Crystal & Case & Method & Remark & Result \\
\hline
vacant Si site near the interface between a SiO$_{2}$ overlayer and Si$_{0.75}$Ge$_{0.25}$(110) constrained to the in-plane lattice of Si & 2.9 Å from interface 1 on the Si$_{0.75}$Ge$_{0.25}$ side, at a site with 2 Ge and 2 Si nearest neighbours & HSE06 & one site in one model; its rebonding leaves an atom further out short of a bond; this method missed its lab check & A$_{iso}$(73Ge) of the atom with the highest spin population, q = +1 -79.3 MHz \\
interstitial H near the interface of SiO2 on relaxed Si0.5Ge0.5(001) & interface 2, 1.0 Å into a-SiO$_{2}$, charge +1: bonded to 1 Ge + 1 Si, charge -1: bonded to 1 Si & HSE06 & one site in one model; this method missed its lab check & A$_{iso}$(73Ge) of the atom with the highest spin population, q = 0 -92.9 MHz \\
a Si vacancy near the interface of SiO2 on relaxed Si0.25Ge0.75(001) & 8.0 Å into the Si0.25Ge0.75 from interface 1, at a site bonded to 3 Ge + 1 Si & HSE06 & one site in one model; this method missed its lab check & A$_{iso}$(73Ge) of the atom with the highest spin population, q = -3 -193.0 MHz \\